- MoAlN2 (R-3m): LDA density of states N(E) averaged over approximately EF ± 0.2 eV 0.288 states/eV per atom, mean Fermi velocity ⟨vF⟩ 6.238 10⁵ m/s
- SbNbCl8 (C2/m), at 0.5 GPa: PBE+D3(BJ) density of states N(E) averaged over approximately EF ± 0.2 eV 0.297 states/eV per atom
- Hf2TiNb2N5 (R3m): PBEsol (remark: doubtful) density of states N(E) averaged over approximately EF ± 0.2 eV 0.354 states/eV per atom
- L12 Ni3Mn (Pm-3m): PBEsol density of states N(E) averaged over approximately EF ± 0.2 eV 1.149 states/eV per atom, mean Fermi velocity ⟨vF⟩ 2.363 10⁵ m/s, near-EF spin polarization 12.70 %, polycrystalline shear modulus in the Voigt-Reuss-Hill approximation 105.2 GPa, Young's modulus E in the Hill approximation 269.0 GPa, C11 287.7 GPa
- Sr2TiRuO6 (P4/mmm): RPBE density of states N(E) averaged over approximately EF ± 0.2 eV 0.385 states/eV per atom
- ZrHfCN (P4/mmm): WC density of states N(E) averaged over approximately EF ± 0.2 eV 0.228 states/eV per atom, mean Fermi velocity ⟨vF⟩ 8.716 10⁵ m/s
- Ga2SbBN4 (P-6m2), constrained to the Ga2AlBN4 lattice: rev-vdW-DF2 density of states N(E) averaged over approximately EF ± 0.2 eV 0.210 states/eV per atom
- Bi-IV (Cmce), +1% biaxial strain in the (100) plane, other dimensions held: PBEsol density of states N(E) averaged over approximately EF ± 0.2 eV 0.561 states/eV per atom, average of the two in-plane principal stresses (tension taken as positive) 1.161 GPa
- CoFe2Mn2 (Cm), (001) in-plane biaxial strain of +1.2%: PBEsol (remark: doubtful) density of states N(E) averaged over approximately EF ± 0.2 eV 1.459 states/eV per atom, near-EF spin polarization -10.68 %, maximum spin magnetic moment on a single atom 1.231 Bohr magnetons, strain energy per atom 3.670 meV atom⁻¹, average of the two in-plane principal stresses (tension taken as positive) 4.953 GPa
- ordered Sn0.125Si0.375Ge0.5 (Cm), (100) in-plane biaxial strain of -0.75%: PBEsol density of states N(E) averaged over approximately EF ± 0.2 eV 0.070 states/eV per atom, strain energy per atom 1.555 meV atom⁻¹, average of the two in-plane principal stresses (tension taken as positive) -1.367 GPa
- WTiN (P3m1), constrained to the TiWC lattice: PBE density of states N(E) averaged over approximately EF ± 0.2 eV 0.441 states/eV per atom, mean Fermi velocity ⟨vF⟩ 5.234 10⁵ m/s
- NiMn2O3 (P-3m1), [0001] axis strained uniaxially by -2.4%: PBEsol density of states N(E) averaged over approximately EF ± 0.2 eV 1.084 states/eV per atom, near-EF spin polarization -32.76 %, maximum spin magnetic moment on a single atom 4.026 Bohr magnetons, strain energy per atom 7.616 meV atom⁻¹, stress along the uniaxial loading direction (positive for tension) -3.346 GPa